Relaxed structures from a DFT study of the reaction Ta-N-H* + BCl3 → Ta-N-BCl2* + HCl (next cycle's ligand exchange; following N-H* + TaCl5 → N-TaCl4* + HCl and then N-TaCl4* + NH3 → N-TaCl3(NH2)* + HCl and then N-TaCl3(NH2)* + NH3 → N-TaCl2(NH2)2* + HCl and then N-TaCl2(NH2)2* + NH3 → N-TaCl(NH2)3* + HCl and then N-TaCl(NH2)3* + NH3 → N-Ta(NH2)4* + HCl; the grafted Ta is bonded to one NH of the surface) on β-Si3N4(0001) with 6.0 NH2 and 6.0 NH per nm²

They can include metastable forms, forms that only their symmetry keeps from distorting, and reference structures, such as a clean host or a free molecule. Many lattices were held, and may come from another functional. Learned potentials proposed many of the starting structures, and made any amorphous part.

A slab (1 B, 3 Cl, 52 H, 73 N, 45 Si and 1 Ta atoms), relaxed in r2SCAN+rVV10 with the first 60 atoms held:
175
Lattice="13.1581 0 0 -6.5791 11.3953 0 0 0 25" pbc="T T F"
H 10.907 0.976 6
H 6.859 1.361 6
H 1.971 1.461 6
H 4.328 4.775 6
H 0.28 5.159 6
H 8.55 5.26 6
H -2.251 8.573 6
H 6.859 8.958 6
H 1.971 9.058 6
H 4.546 1.866 6.36
H -0.657 2.727 6.36
H 9.268 3.005 6.359
H -2.033 5.664 6.36
H 5.922 6.525 6.36
H 2.69 6.803 6.359
H 4.546 9.463 6.36
H -0.657 10.323 6.36
H -3.89 10.602 6.359
N 8.772 0 7.197
Si 10.487 0.212 7.197
Si 7.731 1.378 7.197
Si 1.52 2.207 7.197
N -0.203 2.392 7.197
N 4.609 2.426 7.197
N 8.752 2.779 7.197
N 2.193 3.798 7.197
Si 3.908 4.011 7.197
Si 1.152 5.177 7.197
Si 8.099 6.006 7.197
N -1.97 6.225 7.197
N 6.376 6.19 7.197
N 2.173 6.577 7.197
N -4.386 7.597 7.197
Si -2.672 7.809 7.197
Si 7.731 8.975 7.197
Si 1.52 9.804 7.197
N -0.203 9.989 7.197
N 4.609 10.023 7.197
N -4.406 10.375 7.197
N 4.386 0 8.649
N 10.985 1.02 8.649
N 1.97 1.372 8.649
N 6.782 1.406 8.649
Si 5.059 1.591 8.649
Si -1.152 2.42 8.649
Si 9.251 3.586 8.649
N -2.193 3.798 8.649
N 4.406 4.818 8.649
N 0.203 5.205 8.649
N 8.549 5.171 8.649
Si -1.52 5.39 8.649
Si 5.427 6.218 8.649
Si 2.672 7.384 8.649
N 4.386 7.597 8.649
N -2.173 8.617 8.649
N 1.97 8.969 8.649
N 6.782 9.003 8.649
Si 5.059 9.188 8.649
Si -1.152 10.017 8.649
Si -3.908 11.183 8.649
N 8.77 -0.001 10.129
Si 10.491 0.198 10.1
Si 7.738 1.391 10.103
Si 1.509 2.209 10.101
N -0.216 2.393 10.091
N 4.618 2.415 10.096
N 8.76 2.793 10.095
N 2.192 3.801 10.13
Si 3.914 3.999 10.103
Si 1.158 5.189 10.1
Si 8.087 6.008 10.102
N -1.963 6.211 10.094
N 6.36 6.19 10.095
N 2.181 6.59 10.095
N -4.385 7.599 10.132
Si -2.664 7.799 10.104
Si 7.738 8.988 10.103
Si 1.504 9.805 10.098
N -0.22 9.99 10.094
N 4.615 10.007 10.097
N -4.399 10.39 10.095
N 10.991 1.002 11.549
Si -1.162 2.404 11.548
N 4.385 0.005 11.648
N 1.958 1.379 11.553
N 6.797 1.425 11.558
Si 5.078 1.592 11.559
Si 9.246 3.602 11.557
N -2.191 3.795 11.648
N 4.409 4.802 11.557
N 0.213 5.223 11.553
N 8.536 5.177 11.555
Si -1.508 5.384 11.555
Si 5.419 6.203 11.559
Si 2.666 7.399 11.554
N -2.162 8.599 11.559
N 1.95 8.973 11.553
N 6.795 9.014 11.558
Si 5.076 9.182 11.559
Si -1.166 10.011 11.554
Si -3.913 11.2 11.557
N 4.385 7.593 11.659
N -0.148 2.406 12.923
N 4.582 2.458 12.948
N 8.754 2.734 12.942
N -2.027 6.241 12.942
N 6.425 6.21 12.939
N 2.167 6.52 12.947
N -0.156 10.041 12.93
N 4.558 10.053 12.935
N -4.409 10.327 12.939
Si 10.485 0.238 13.02
Si 7.724 1.374 13.024
Si 1.547 2.204 13.021
Si 3.906 4.024 13.025
Si 1.141 5.139 13.015
Si 8.12 6.008 13.02
Si -2.677 7.826 13.024
Si 7.724 8.961 13.023
Si 1.537 9.843 12.997
N 8.78 0.016 13.164
N 2.202 3.794 13.17
N -4.383 7.599 13.181
H 4.172 1.825 13.637
H 9.511 2.681 13.626
H -0.54 3.011 13.639
H -2.529 5.614 13.577
H 2.962 6.398 13.582
H 6.087 6.89 13.622
H -3.655 10.289 13.627
H -0.495 10.722 13.611
H 4.228 9.429 13.666
H 1.756 7.93 14.13
N 10.923 1.132 14.428
N 6.747 1.28 14.446
N 2.103 1.39 14.433
N 4.316 4.952 14.425
N 0.192 5.122 14.445
N 8.7 5.183 14.42
N -2.226 8.728 14.423
N 1.948 8.918 14.403
N 6.72 8.876 14.424
H -0.719 5.556 14.47
H 1.795 0.443 14.601
H 11.915 1.279 14.567
H 6.09 2.03 14.618
H 8.4 4.23 14.572
H 5.297 5.115 14.608
H -1.246 8.941 14.555
H 6.068 9.626 14.605
H 0.34 4.424 15.16
H 10.511 0.705 15.255
H 7.275 1.057 15.283
H 2.117 1.941 15.282
H 3.809 4.717 15.271
H 8.684 5.72 15.277
H -2.666 8.442 15.288
H 7.184 8.584 15.274
H 4.079 7.238 15.572
H 0.836 6.454 15.756
Ta 2.184 8.97 16.321
H -0.051 10.496 16.253
N 3.746 7.718 16.404
N 0.79 7.156 16.507
H -0.143 7.558 16.467
N 3.32 10.546 16.803
N 0.546 10.011 16.917
H 4.315 10.471 16.975
H 4.103 7.237 17.22
H 2.946 11.373 17.25
Cl 2.146 5.08 17.762
H 0.149 10.092 17.844
B 1.024 6.545 17.866
Cl -0.507 6.172 18.795
Cl 1.968 8.012 18.829

A slab (1 B, 3 Cl, 52 H, 73 N, 45 Si and 1 Ta atoms), relaxed in r2SCAN+rVV10 with the first 60 atoms held:
175
Lattice="13.1581 0 0 -6.5791 11.3953 0 0 0 25" pbc="T T F"
H 10.907 0.976 6
H 6.859 1.361 6
H 1.971 1.461 6
H 4.328 4.775 6
H 0.28 5.159 6
H 8.55 5.26 6
H -2.251 8.573 6
H 6.859 8.958 6
H 1.971 9.058 6
H 4.546 1.866 6.36
H -0.657 2.727 6.36
H 9.268 3.005 6.359
H -2.033 5.664 6.36
H 5.922 6.525 6.36
H 2.69 6.803 6.359
H 4.546 9.463 6.36
H -0.657 10.323 6.36
H -3.89 10.602 6.359
N 8.772 0 7.197
Si 10.487 0.212 7.197
Si 7.731 1.378 7.197
Si 1.52 2.207 7.197
N -0.203 2.392 7.197
N 4.609 2.426 7.197
N 8.752 2.779 7.197
N 2.193 3.798 7.197
Si 3.908 4.011 7.197
Si 1.152 5.177 7.197
Si 8.099 6.006 7.197
N -1.97 6.225 7.197
N 6.376 6.19 7.197
N 2.173 6.577 7.197
N -4.386 7.597 7.197
Si -2.672 7.809 7.197
Si 7.731 8.975 7.197
Si 1.52 9.804 7.197
N -0.203 9.989 7.197
N 4.609 10.023 7.197
N -4.406 10.375 7.197
N 4.386 0 8.649
N 10.985 1.02 8.649
N 1.97 1.372 8.649
N 6.782 1.406 8.649
Si 5.059 1.591 8.649
Si -1.152 2.42 8.649
Si 9.251 3.586 8.649
N -2.193 3.798 8.649
N 4.406 4.818 8.649
N 0.203 5.205 8.649
N 8.549 5.171 8.649
Si -1.52 5.39 8.649
Si 5.427 6.218 8.649
Si 2.672 7.384 8.649
N 4.386 7.597 8.649
N -2.173 8.617 8.649
N 1.97 8.969 8.649
N 6.782 9.003 8.649
Si 5.059 9.188 8.649
Si -1.152 10.017 8.649
Si -3.908 11.183 8.649
N 8.771 0.001 10.127
Si 10.493 0.201 10.102
Si 7.738 1.392 10.101
Si 1.508 2.208 10.102
N -0.216 2.392 10.093
N 4.616 2.414 10.095
N 8.759 2.794 10.095
N 2.192 3.8 10.131
Si 3.912 4 10.102
Si 1.157 5.188 10.102
Si 8.086 6.008 10.102
N -1.962 6.212 10.093
N 6.36 6.191 10.095
N 2.182 6.589 10.096
N -4.385 7.599 10.132
Si -2.664 7.798 10.103
Si 7.738 8.988 10.103
Si 1.506 9.806 10.095
N -0.219 9.99 10.093
N 4.615 10.008 10.096
N -4.399 10.39 10.097
N 1.954 8.973 11.547
N 10.994 1.004 11.551
N 1.958 1.378 11.556
N 6.792 1.427 11.556
Si 5.072 1.591 11.558
Si -1.159 2.406 11.554
Si 9.249 3.607 11.554
N -2.19 3.796 11.642
N 4.409 4.8 11.558
N 0.214 5.226 11.556
N 8.533 5.178 11.555
Si -1.508 5.384 11.553
Si 5.419 6.203 11.559
Si 2.668 7.396 11.555
N -2.163 8.6 11.558
N 6.795 9.015 11.558
Si 5.075 9.183 11.557
Si -1.164 10.008 11.552
Si -3.913 11.199 11.559
N 4.386 0.002 11.651
N 4.385 7.594 11.658
N -0.156 2.402 12.936
N 8.755 2.742 12.941
N -2.034 6.24 12.933
N 6.426 6.213 12.938
N -0.144 10.039 12.926
N 4.565 10.058 12.933
N -4.405 10.322 12.942
Si 10.49 0.242 13.023
Si 7.731 1.381 13.01
Si 1.539 2.206 13.022
N 4.576 2.452 12.95
Si 3.902 4.023 13.025
Si 1.132 5.146 13.025
Si 8.12 6.007 13.024
N 2.172 6.524 12.958
Si -2.682 7.821 13.022
Si 7.723 8.96 13.023
Si 1.552 9.852 12.984
N 8.783 0.026 13.142
N 2.197 3.799 13.172
N -4.387 7.599 13.181
H 4.134 1.821 13.623
H 9.517 2.683 13.619
H -0.499 3.072 13.626
H -2.504 5.609 13.587
H 2.975 6.387 13.582
H 6.08 6.881 13.627
H -3.653 10.282 13.632
H -0.498 10.706 13.611
H 4.234 9.436 13.665
H 1.873 7.945 14.109
N 10.887 1.123 14.445
N 2.116 1.389 14.427
N 0.117 5.045 14.404
N 4.318 4.951 14.416
N 8.693 5.185 14.424
N -2.193 8.706 14.425
N 2.014 8.945 14.383
N 6.719 8.895 14.437
N 6.772 1.311 14.465
H 6.084 2.052 14.547
H -0.692 5.64 14.503
H -1.188 8.836 14.473
H 1.802 0.442 14.589
H 11.858 1.328 14.634
H 8.404 4.23 14.579
H 5.291 5.152 14.599
H 6.121 9.696 14.6
H 10.405 0.767 15.267
H 7.398 1.337 15.267
H 2.085 1.938 15.277
H 0.493 4.729 15.288
H 3.805 4.751 15.265
H 8.713 5.719 15.282
H -2.516 8.286 15.293
H 7.244 8.677 15.277
H 0.59 6.828 15.613
H -0.172 10.877 15.824
H 4.575 8.071 15.865
Ta 2.057 8.987 16.31
N 0.848 7.4 16.412
H -0.753 9.494 16.541
N 0.014 10.165 16.535
N 3.893 8.278 16.585
N 2.591 10.849 16.934
H 3.533 10.963 17.294
H 8.593 0.168 17.362
H -0.024 10.618 17.443
H 4.219 7.933 17.48
B 0.311 7.051 17.7
Cl -1.499 7.524 17.98
Cl 0.608 5.338 18.294
Cl 1.408 8.365 18.82

A slab (1 B, 3 Cl, 52 H, 73 N, 45 Si and 1 Ta atoms), relaxed in r2SCAN+rVV10 with the first 60 atoms held:
175
Lattice="13.1581 0 0 -6.5791 11.3953 0 0 0 25" pbc="T T F"
H 10.907 0.976 6
H 6.859 1.361 6
H 1.971 1.461 6
H 4.328 4.775 6
H 0.28 5.159 6
H 8.55 5.26 6
H -2.251 8.573 6
H 6.859 8.958 6
H 1.971 9.058 6
H 4.546 1.866 6.36
H -0.657 2.727 6.36
H 9.268 3.005 6.359
H -2.033 5.664 6.36
H 5.922 6.525 6.36
H 2.69 6.803 6.359
H 4.546 9.463 6.36
H -0.657 10.323 6.36
H -3.89 10.602 6.359
N 8.772 0 7.197
Si 10.487 0.212 7.197
Si 7.731 1.378 7.197
Si 1.52 2.207 7.197
N -0.203 2.392 7.197
N 4.609 2.426 7.197
N 8.752 2.779 7.197
N 2.193 3.798 7.197
Si 3.908 4.011 7.197
Si 1.152 5.177 7.197
Si 8.099 6.006 7.197
N -1.97 6.225 7.197
N 6.376 6.19 7.197
N 2.173 6.577 7.197
N -4.386 7.597 7.197
Si -2.672 7.809 7.197
Si 7.731 8.975 7.197
Si 1.52 9.804 7.197
N -0.203 9.989 7.197
N 4.609 10.023 7.197
N -4.406 10.375 7.197
N 4.386 0 8.649
N 10.985 1.02 8.649
N 1.97 1.372 8.649
N 6.782 1.406 8.649
Si 5.059 1.591 8.649
Si -1.152 2.42 8.649
Si 9.251 3.586 8.649
N -2.193 3.798 8.649
N 4.406 4.818 8.649
N 0.203 5.205 8.649
N 8.549 5.171 8.649
Si -1.52 5.39 8.649
Si 5.427 6.218 8.649
Si 2.672 7.384 8.649
N 4.386 7.597 8.649
N -2.173 8.617 8.649
N 1.97 8.969 8.649
N 6.782 9.003 8.649
Si 5.059 9.188 8.649
Si -1.152 10.017 8.649
Si -3.908 11.183 8.649
N 8.771 0 10.132
Si 10.493 0.203 10.104
Si 7.738 1.393 10.103
Si 1.505 2.207 10.102
N -0.219 2.392 10.095
N 4.619 2.415 10.096
N 8.76 2.794 10.097
N 2.193 3.798 10.129
Si 3.912 3.999 10.102
Si 1.157 5.186 10.104
Si 8.086 6.006 10.104
N -1.96 6.212 10.096
N 6.36 6.19 10.095
N 2.183 6.587 10.094
N -4.385 7.597 10.129
Si -2.664 7.796 10.1
Si 7.74 8.986 10.1
Si 1.505 9.806 10.094
N -0.218 9.991 10.092
N 4.614 10.009 10.096
N -4.401 10.39 10.094
Si 2.671 7.394 11.55
N -2.17 8.605 11.549
N 1.951 8.969 11.548
Si -1.17 10.011 11.546
N 4.383 0.004 11.643
N 10.993 1.003 11.557
N 1.95 1.376 11.556
N 6.795 1.422 11.56
Si 5.075 1.589 11.557
Si -1.161 2.411 11.559
Si 9.248 3.608 11.559
N -2.191 3.801 11.649
N 4.409 4.8 11.558
N 0.219 5.22 11.56
N 8.531 5.178 11.557
Si -1.502 5.39 11.562
Si 5.421 6.201 11.558
N 6.794 9.012 11.554
Si 5.077 9.181 11.552
Si -3.916 11.2 11.556
N 4.387 7.593 11.656
N -0.16 2.412 12.943
N 4.575 2.447 12.949
N 8.753 2.733 12.941
N 6.427 6.21 12.939
N -2.006 6.265 12.936
N -0.154 10.05 12.922
N 4.564 10.054 12.93
N -4.405 10.322 12.937
Si 10.487 0.237 13.027
Si 7.728 1.373 13.02
Si 1.535 2.205 13.022
Si 3.9 4.015 13.021
Si 1.134 5.149 13.034
Si 8.124 6.003 13.031
N 2.182 6.519 12.95
Si -2.685 7.83 13.014
Si 7.727 8.959 13.013
Si 1.535 9.843 12.984
N 8.781 0.01 13.169
N 2.195 3.794 13.168
N 8.77 7.597 13.177
H 4.134 1.815 13.621
H 9.505 2.696 13.63
H -0.502 3.089 13.627
H 2.986 6.383 13.575
H 6.071 6.861 13.638
H -3.644 10.264 13.618
H -0.49 10.738 13.597
H -2.362 5.637 13.656
H 4.246 9.425 13.66
H 1.799 7.891 14.061
N 10.899 1.113 14.448
N 2.114 1.382 14.424
N 4.32 4.936 14.42
N 0.158 5.066 14.439
N 8.683 5.185 14.433
N -2.229 8.764 14.393
H -1.23 8.936 14.417
N 1.948 8.884 14.372
N 6.728 8.932 14.44
N 6.758 1.283 14.46
H 1.819 0.426 14.566
H 11.865 1.348 14.624
H 6.077 2.025 14.577
H 8.393 4.237 14.614
H 5.298 5.137 14.579
H 6.193 9.783 14.584
H -0.474 5.81 14.7
H 10.419 0.802 15.285
H 7.35 1.214 15.283
H 2.068 1.916 15.282
H 3.863 4.643 15.275
H 0.579 4.669 15.271
H 8.801 5.724 15.279
H -2.514 8.329 15.266
H 7.283 8.74 15.268
H 4.834 8.3 15.553
H -0.171 10.491 16.132
N 4.138 8.28 16.296
Ta 2.248 8.869 16.269
H 1.87 6.438 16.49
H -0.567 8.927 16.519
N 0.103 9.684 16.691
N 1.457 7.234 16.977
Cl -1.353 6.796 17.07
H 4.569 7.894 17.13
N 2.592 10.634 17.151
H 3.534 10.881 17.428
H -0.023 9.904 17.678
H 1.936 11.196 17.674
B 0.417 6.774 17.931
Cl 0.726 5.013 18.431
Cl 0.301 7.919 19.397

A slab (1 B, 3 Cl, 52 H, 73 N, 45 Si and 1 Ta atoms), relaxed in r2SCAN+rVV10 with the first 60 atoms held:
175
Lattice="13.1581 0 0 -6.5791 11.3953 0 0 0 25" pbc="T T F"
H 10.907 0.976 6
H 6.859 1.361 6
H 1.971 1.461 6
H 4.328 4.775 6
H 0.28 5.159 6
H 8.55 5.26 6
H -2.251 8.573 6
H 6.859 8.958 6
H 1.971 9.058 6
H 4.546 1.866 6.36
H -0.657 2.727 6.36
H 9.268 3.005 6.359
H -2.033 5.664 6.36
H 5.922 6.525 6.36
H 2.69 6.803 6.359
H 4.546 9.463 6.36
H -0.657 10.323 6.36
H -3.89 10.602 6.359
N 8.772 0 7.197
Si 10.487 0.212 7.197
Si 7.731 1.378 7.197
Si 1.52 2.207 7.197
N -0.203 2.392 7.197
N 4.609 2.426 7.197
N 8.752 2.779 7.197
N 2.193 3.798 7.197
Si 3.908 4.011 7.197
Si 1.152 5.177 7.197
Si 8.099 6.006 7.197
N -1.97 6.225 7.197
N 6.376 6.19 7.197
N 2.173 6.577 7.197
N -4.386 7.597 7.197
Si -2.672 7.809 7.197
Si 7.731 8.975 7.197
Si 1.52 9.804 7.197
N -0.203 9.989 7.197
N 4.609 10.023 7.197
N -4.406 10.375 7.197
N 4.386 0 8.649
N 10.985 1.02 8.649
N 1.97 1.372 8.649
N 6.782 1.406 8.649
Si 5.059 1.591 8.649
Si -1.152 2.42 8.649
Si 9.251 3.586 8.649
N -2.193 3.798 8.649
N 4.406 4.818 8.649
N 0.203 5.205 8.649
N 8.549 5.171 8.649
Si -1.52 5.39 8.649
Si 5.427 6.218 8.649
Si 2.672 7.384 8.649
N 4.386 7.597 8.649
N -2.173 8.617 8.649
N 1.97 8.969 8.649
N 6.782 9.003 8.649
Si 5.059 9.188 8.649
Si -1.152 10.017 8.649
Si -3.908 11.183 8.649
N 8.771 -0.001 10.134
Si 10.492 0.201 10.102
Si 7.739 1.395 10.104
Si 1.506 2.207 10.102
N -0.22 2.391 10.096
N 4.621 2.416 10.096
N 8.763 2.794 10.098
N 2.192 3.797 10.125
Si 3.912 3.999 10.101
Si 1.156 5.183 10.102
Si 8.089 6.006 10.108
N -1.958 6.212 10.098
N 6.362 6.189 10.092
N 2.182 6.586 10.093
N -4.384 7.597 10.122
Si -2.665 7.798 10.101
Si 7.741 8.985 10.1
Si 1.503 9.807 10.094
N -0.218 9.993 10.09
N 4.613 10.008 10.097
N -4.403 10.392 10.095
Si 2.678 7.397 11.541
N -2.171 8.611 11.544
Si -1.175 10.015 11.543
N 4.38 0.009 11.643
N 10.985 1.002 11.557
N 1.952 1.379 11.556
N 6.799 1.419 11.559
Si 5.08 1.591 11.558
Si -1.166 2.408 11.554
Si 9.245 3.612 11.562
N 4.402 4.807 11.553
N 0.219 5.219 11.56
N 8.535 5.181 11.56
Si -1.506 5.393 11.566
Si 5.427 6.2 11.556
N 1.947 8.966 11.55
N 6.797 9.009 11.553
Si 5.083 9.18 11.553
Si -3.918 11.199 11.561
N -2.19 3.801 11.657
N 4.39 7.593 11.652
N -0.153 2.405 12.934
N 4.588 2.459 12.946
N 8.751 2.726 12.938
N 6.432 6.201 12.93
N -1.988 6.279 12.939
N -0.16 10.06 12.917
N 4.57 10.057 12.927
N -4.416 10.329 12.945
Si 10.483 0.231 13.025
Si 7.724 1.371 13.027
Si 1.546 2.21 13.02
Si 3.909 4.021 13.019
Si 1.138 5.149 13.028
N 2.183 6.534 12.959
Si -2.678 7.843 13.019
Si 7.731 8.951 13.014
Si 1.522 9.841 12.979
Si 8.13 6.002 13.052
N 8.779 0.001 13.186
N 2.202 3.8 13.156
N -4.38 7.597 13.154
H 3.009 6.349 13.546
H 4.184 1.827 13.639
H 9.483 2.725 13.647
H -3.655 10.26 13.627
H -0.492 10.754 13.59
H -0.557 2.996 13.655
H -2.269 5.681 13.713
H 6.061 6.812 13.654
H 4.358 9.445 13.707
H 1.862 7.823 13.97
N 10.92 1.107 14.444
N 6.746 1.267 14.447
N 2.112 1.405 14.433
N 4.316 4.956 14.413
N -2.24 8.782 14.4
N 1.894 8.83 14.366
N 6.736 8.908 14.448
H -1.247 8.988 14.397
N 0.277 5.137 14.508
N 8.579 5.225 14.492
H 1.84 0.447 14.597
H 11.899 1.258 14.638
H 6.114 2.03 14.647
H 5.293 5.124 14.611
H 8.389 4.252 14.664
H 6.281 9.788 14.665
H -0.534 5.687 14.783
H 0.387 4.349 15.132
H 9.182 5.649 15.19
H -2.453 8.233 15.239
H 7.287 8.605 15.246
H 10.415 0.826 15.275
H 7.261 0.978 15.272
H 2.128 1.952 15.284
H 3.799 4.733 15.255
H 1.347 6.144 15.747
H 4.771 8.488 15.674
Ta 2.134 8.696 16.227
N 4.098 8.727 16.401
Cl -1.996 6.325 16.547
N 1.789 6.701 16.504
H -0.613 7.898 16.714
H -0.557 9.557 16.661
N -0.033 8.738 16.968
N 1.988 10.479 17.138
H 4.582 8.778 17.29
H 2.822 11.034 17.291
B 1.972 6.098 17.72
H 1.248 10.831 17.73
Cl 1.802 4.373 18.047
H -0.057 8.748 17.987
Cl 2.457 7.179 19.084

A slab (1 B, 3 Cl, 52 H, 73 N, 45 Si and 1 Ta atoms), relaxed in r2SCAN+rVV10 with the first 60 atoms held:
175
Lattice="13.1581 0 0 -6.5791 11.3953 0 0 0 25" pbc="T T F"
H 10.907 0.976 6
H 6.859 1.361 6
H 1.971 1.461 6
H 4.328 4.775 6
H 0.28 5.159 6
H 8.55 5.26 6
H -2.251 8.573 6
H 6.859 8.958 6
H 1.971 9.058 6
H 4.546 1.866 6.36
H -0.657 2.727 6.36
H 9.268 3.005 6.359
H -2.033 5.664 6.36
H 5.922 6.525 6.36
H 2.69 6.803 6.359
H 4.546 9.463 6.36
H -0.657 10.323 6.36
H -3.89 10.602 6.359
N 8.772 0 7.197
Si 10.487 0.212 7.197
Si 7.731 1.378 7.197
Si 1.52 2.207 7.197
N -0.203 2.392 7.197
N 4.609 2.426 7.197
N 8.752 2.779 7.197
N 2.193 3.798 7.197
Si 3.908 4.011 7.197
Si 1.152 5.177 7.197
Si 8.099 6.006 7.197
N -1.97 6.225 7.197
N 6.376 6.19 7.197
N 2.173 6.577 7.197
N -4.386 7.597 7.197
Si -2.672 7.809 7.197
Si 7.731 8.975 7.197
Si 1.52 9.804 7.197
N -0.203 9.989 7.197
N 4.609 10.023 7.197
N -4.406 10.375 7.197
N 4.386 0 8.649
N 10.985 1.02 8.649
N 1.97 1.372 8.649
N 6.782 1.406 8.649
Si 5.059 1.591 8.649
Si -1.152 2.42 8.649
Si 9.251 3.586 8.649
N -2.193 3.798 8.649
N 4.406 4.818 8.649
N 0.203 5.205 8.649
N 8.549 5.171 8.649
Si -1.52 5.39 8.649
Si 5.427 6.218 8.649
Si 2.672 7.384 8.649
N 4.386 7.597 8.649
N -2.173 8.617 8.649
N 1.97 8.969 8.649
N 6.782 9.003 8.649
Si 5.059 9.188 8.649
Si -1.152 10.017 8.649
Si -3.908 11.183 8.649
N 8.771 -0.001 10.136
Si 10.493 0.202 10.103
Si 7.738 1.391 10.104
Si 1.505 2.208 10.102
N -0.219 2.392 10.094
N 4.62 2.414 10.097
N 8.76 2.792 10.095
N 2.192 3.799 10.131
Si 3.914 3.999 10.102
Si 1.157 5.187 10.102
Si 8.088 6.006 10.103
N -1.962 6.213 10.093
N 6.362 6.189 10.095
N 2.183 6.587 10.092
N -4.385 7.597 10.13
Si -2.665 7.798 10.103
Si 7.74 8.987 10.102
Si 1.504 9.805 10.096
N -0.22 9.989 10.094
N 4.615 10.009 10.095
N -4.399 10.39 10.095
Si 2.676 7.397 11.544
N 1.95 8.967 11.549
N 4.384 0.004 11.647
N 10.989 1.005 11.556
N 1.951 1.378 11.556
N 6.798 1.417 11.561
Si 5.078 1.589 11.56
Si -1.162 2.411 11.556
Si 9.247 3.602 11.558
N -2.193 3.8 11.644
N 4.409 4.803 11.556
N 0.213 5.224 11.555
N 8.532 5.174 11.555
Si -1.509 5.389 11.557
Si 5.424 6.202 11.558
N -2.17 8.602 11.557
N 6.797 9.013 11.554
Si 5.08 9.18 11.551
Si -1.169 10.008 11.552
Si -3.915 11.201 11.558
N 4.391 7.592 11.651
N -0.155 2.431 12.936
N 4.572 2.454 12.945
N 8.764 2.715 12.936
N 6.428 6.209 12.94
N -2.023 6.255 12.935
N 2.187 6.516 12.936
N -0.154 10.036 12.927
N 4.554 10.053 12.918
N -4.41 10.326 12.939
Si 10.485 0.234 13.026
Si 7.726 1.364 13.026
Si 1.539 2.211 13.022
Si 3.902 4.023 13.02
Si 1.138 5.151 13.018
Si 8.125 6.002 13.027
Si -2.689 7.827 13.022
Si 7.718 8.964 13.025
Si 1.537 9.826 12.993
N 2.197 3.801 13.171
N 8.763 7.601 13.183
N 2.2 11.392 13.193
H 4.152 1.823 13.629
H 9.509 2.685 13.634
H -0.492 3.107 13.624
H -2.45 5.623 13.618
H 2.988 6.381 13.559
H -3.657 10.287 13.627
H -0.496 10.72 13.603
H 6.068 6.835 13.657
H 4.339 9.435 13.691
H 1.678 7.87 14.098
N 10.943 1.105 14.438
N 6.734 1.291 14.442
N 2.108 1.389 14.427
N 4.324 4.941 14.429
N 0.147 5.105 14.426
N 8.718 5.169 14.413
N -2.234 8.725 14.427
N 1.895 8.848 14.392
N 6.708 8.954 14.434
H 11.921 1.355 14.505
H 8.388 4.222 14.549
H -0.54 5.84 14.529
H 1.806 0.437 14.578
H 6.079 2.052 14.574
H 5.311 5.106 14.596
H -1.242 8.872 14.569
H 6.255 9.834 14.654
H 10.638 0.632 15.284
H 7.271 1.127 15.286
H 2.071 1.931 15.281
H 3.902 4.59 15.284
H 0.66 4.972 15.29
H 8.612 5.697 15.271
H -2.678 8.408 15.28
H 7.144 8.558 15.261
H 3.878 6.925 15.514
H 4.748 8.258 15.729
H -0.093 10.492 15.981
N 4.059 7.665 16.205
Ta 2.13 9.001 16.298
N 0.573 10.157 16.669
Cl 6.531 6.438 16.762
N 3.468 10.34 16.935
H 3.194 11.275 17.21
N 1.468 7.425 17.266
B 4.813 6.969 17.359
H 4.286 10.054 17.466
H 2.047 6.67 17.625
H 0.526 7.368 17.629
H 0.317 10.521 17.581
Cl 3.904 5.4 17.853
Cl 5.006 8.092 18.809
